formula; symmetry; system; functional; remark; result; observed
L12 Co3V; -; -; RPA@PBEsol; doubtful: it includes the strain energy of another functional's geometry; formation energy per atom -0.08 eV per atom; -
SnCo8Ge; #12; -; MACE-MPA-0 (machine-learned potential); -; incompressibility 124 GPa; -
Ag2KSbSe4; #121; (100) plane strained biaxially by +0.5%; r²SCAN-L; -; volume 29.1 Å³ per atom; -
VSi2; #63; same cell size and shape as TiSi2; HSEsol; -; lowest zone-center optical phonon frequency (negative if imaginary) 131.4 cm^-1; -
LuAt3; #63; same cell size and shape as LaAt3; rVV10; without LO-TO splitting; highest optical phonon frequency at Γ 109 cm^-1; -
Ga2Pd2Lu; #139; -; SevenNet-l3i5 (machine-learned potential); without LO-TO splitting; highest optical phonon frequency at Γ 246 cm^-1; -
B1 ZnO; -; +0.75% uniaxial strain parallel to [001]; GW (G0W0@HSE06); -; calculated Eg^dir 4.319 eV; unstrained ZnO (hexagonal, P63mc): band gap = 3.3 eV
AlAuS2; #156; -; DFT-LDA; -; volume 17.4 Å³ per atom; -